{"formula": "β-niobium monohydride", "xc": "DFT (PBEsol)", "resistivity at 300 K of a square wire 8 nm wide [μΩ cm]": 19.9, "product of density and phonon-limited resistivity at 300 K [μΩ cm g/cm³]": 67.0}
{"formula": "Zr2B2S", "sg": "P-6m2", "xc": "DFT (PBEsol)", "resistivity at 300 K of a square wire 8 nm wide [μΩ cm]": 39.8}
{"formula": "ThAuSn", "sg": "Imm2", "xc": "DFT (PBEsol)", "resistivity at 300 K of a square wire 8 nm wide [μΩ cm]": 103.4}
{"formula": "Ti2W4Tc", "sg": "I4/mmm", "xc": "DFT (PBEsol)", "resistivity at 300 K of a square wire 8 nm wide [μΩ cm]": 16.5}
{"formula": "Ti3C2", "sg": "Immm", "xc": "DFT (PBEsol)", "resistivity at 300 K of a square wire 8 nm wide [μΩ cm]": 26.8}
{"formula": "YGaH", "sg": "Cmcm", "xc": "DFT (PBEsol)", "resistivity at 300 K of a square wire 8 nm wide [μΩ cm]": 33.1}
{"formula": "Pd3In4", "sg": "P4/mmm", "xc": "DFT (PBEsol)", "resistivity at 300 K of a square wire 8 nm wide [μΩ cm]": 24.0}
{"formula": "PtTeSe", "sg": "P3m1", "xc": "DFT (PBEsol)", "resistivity at 300 K of a square wire 8 nm wide [μΩ cm]": 46.5}
{"formula": "HfSiAs", "sg": "P4/nmm", "xc": "DFT (PBEsol)", "resistivity at 300 K of a square wire 8 nm wide [μΩ cm]": 27.9}
{"formula": "LaAl2Ge2", "sg": "P-3m1", "xc": "DFT (PBEsol)", "resistivity at 300 K of a square wire 8 nm wide [μΩ cm]": 27.2}
{"formula": "LiPd4InSi", "sg": "P4/mmm", "xc": "DFT (PBEsol)", "resistivity at 300 K of a square wire 8 nm wide [μΩ cm]": 15.5}
{"formula": "LiMg4In", "sg": "Amm2", "xc": "DFT (PBEsol)", "resistivity at 300 K of a square wire 8 nm wide [μΩ cm]": 16.5}
{"formula": "C16 Zr2Ni", "sg": "I4/mcm", "xc": "DFT (PBEsol)", "resistivity at 300 K of a square wire 8 nm wide [μΩ cm]": 79.1}
{"formula": "NaMgIn2", "sg": "P4/nmm", "xc": "DFT (PBEsol)", "resistivity at 300 K of a square wire 8 nm wide [μΩ cm]": 15.2}
{"formula": "PtHg4", "sg": "Im-3m", "xc": "DFT (PBEsol)", "resistivity at 300 K of a square wire 8 nm wide [μΩ cm]": 50.8}
{"formula": "ullmannite-type PdSbS", "xc": "DFT (PBEsol)", "resistivity at 300 K of a square wire 8 nm wide [μΩ cm]": 107.9}